First-principles data

At the r²SCAN level, hexagonal K3TmSi2O7 (space group P6_3/mcm) shows an electron effective mass of 0.57 m_e.

At the r²SCAN level, NaNdGa4S8 (space group Fddd) shows an electron effective mass of 0.71 m_e.

According to r2SCAN+rVV10, monoclinic CsSnI2Cl (space group Cm) has an electron effective mass of 0.20 m_e.

According to r2SCAN+rVV10, tetragonal CsKMg2P2 (space group P4mm) has an electron effective mass of 0.31 m_e.

According to r2SCAN+rVV10, orthorhombic Sb2SeS2 (space group Pnma) has an electron effective mass of 0.23 m_e.

At the r2SCAN+rVV10 level, orthorhombic LuCmTe3 (space group Cmcm) shows an electron effective mass of 0.55 m_e.

At the r2SCAN+rVV10 level, monoclinic Si2Te3S (space group Cm) shows an electron effective mass of 0.53 m_e.

According to r²SCAN, monoclinic Na2TlNpS4 (space group P2/m) has an electron effective mass of 3.80 m_e.

At the r2SCAN+rVV10 level, monoclinic ScIBr2 (space group C2/m) shows an electron effective mass of 1.80 m_e.

At the r²SCAN level, triclinic BaSrGdNbO6 (space group P-1) shows an electron effective mass of 0.87 m_e.

According to r2SCAN+U+rVV10, trigonal Pb2MnI6 (space group P-31m) has an electron effective mass of 0.47 m_e.

At the r2SCAN+U level, triclinic Li4AlCr3O8 (space group P-1) shows an electron effective mass of 6.70 m_e.

According to r²SCAN, KMgCl3·6H2O (space group C2/c) has an electron effective mass of 0.49 m_e.

At the r2SCAN+rVV10 level, rhombohedral Ba3Bi2Te2S4 (space group R-3m) shows an electron effective mass of 0.28 m_e.

At the r²SCAN level, Li5YO4 (space group P2/m) shows an electron effective mass of 1.00 m_e.

According to r²SCAN, orthorhombic Rb2PO3F (space group Pnma) has an electron effective mass of 0.49 m_e.

At the r2SCAN+U level, monoclinic Ba6La2Fe4O15 (space group Cc) shows an electron effective mass of 17.00 m_e.

According to r2SCAN+rVV10, triclinic C16H14Br2S2 (space group P1) has an electron effective mass of 2.40 m_e.

At the r²SCAN level, rhombohedral LaGaF (space group R-3m) shows an electron effective mass of 0.61 m_e.

At the r²SCAN level, monoclinic K2LiPO4 (space group C2/m) shows an electron effective mass of 0.53 m_e.

At the r²SCAN level, monoclinic Na3AlCr2Se6 (space group C2/m) shows an electron effective mass of 1.20 m_e.

At the r²SCAN level, monoclinic Na3Sc2IrO6 (space group C2/m) shows an electron effective mass of 3.00 m_e.

According to r2SCAN+rVV10, monoclinic K2LaAcTe4 (space group P2/m) has an electron effective mass of 0.59 m_e.

At the r2SCAN+rVV10 level, triclinic C7H5ClN2O2 (space group P-1) shows an electron effective mass of 3.30 m_e.

At the r2SCAN+rVV10 level, FrCuS3 (space group C2/c) shows an electron effective mass of 0.91 m_e.

According to r2SCAN+U, monoclinic ZnUF6 (space group C2/m) has an electron effective mass of 8.30 m_e.

According to r²SCAN, LuCu2O4 (space group I41/a) has an electron effective mass of 1.20 m_e.

At the r²SCAN level, triclinic Ba3Sr(C2O4)4 (space group P1) shows an electron effective mass of 4.50 m_e.

According to r2SCAN+rVV10, NiSc7Br12 (space group R-3) has an electron effective mass of 1.90 m_e.

According to r2SCAN+U, cubic La2Mn2O7 (space group Fd-3m) has an electron effective mass of 1.00 m_e.

At the r2SCAN+U level, monoclinic Na2V(CO3)(PO4) (space group P2_1) shows an electron effective mass of 8.90 m_e.

At the r2SCAN+U level, monoclinic Ca2NiTeO6 (space group P2_1/c) shows an electron effective mass of 0.57 m_e.